Calculated properties

Measurements on Pd (Fm-3m) find a shear modulus of 48.3 GPa, a Young's modulus of 117 GPa (cold worked), a C11 of 227.1 GPa (fcc, 298 K) and a C12 of 176 GPa (cubic, single crystal, 298 K, adiabatic). We ran AM05 on Pd (space group Fm-3m) and found that its density of electronic states g(E) within roughly 0.2 eV on either side of the Fermi level is 2.116 states/eV per atom, its average electron speed at the Fermi level is 2.961 10⁵ m/s, its G_Hill is 53.87 GPa, its modulus of elasticity (Hill average) is 148.4 GPa, its elastic constant C11 is 244.7 GPa and its elastic constant C12 is 181.2 GPa.
In the lab, CsH (Fm-3m) shows a band gap of 4.4 eV (at zero pressure). When rock-salt CsH (space group Fm-3m, #225) is calculated with GW (G0W0 from PBE), the calculated E_g^dir is 4.221 eV.
When PtCoNiSi6 (space group I4mm) is calculated with DFT (PBE), the ρ_calc is 6.314 g/cm^3, the average distance from each atom to its closest neighbor is 2.352 Å, the cell parameter a is 3.852 Å, the cell length c is 17.06 Å and the average nearest-neighbor distance at the 8-coordinate Pt site is 2.500 Å.
When Eu3Fe2Sn3 (space group Cmcm) is calculated with PBE+U, the maximum local spin moment is 6.730 Bohr magnetons.